First-principles data

With rVV10, we obtain for a 2D sheet of B₂CTe [R3m] (1 layer) (remark: doubtful) a work function of 4.07 eV.
Calculations on Pd substituting for Ni in Ni [Fm-3m] (1 in 27) with RPBE yield a density of states within about 0.4 eV of the Fermi level of 1.508 states/eV per atom, a spin polarisation near the Fermi level of -70.46 %, a net spin moment of the cell of 17.41 μB and a largest spin moment on one atom of 0.678 μB.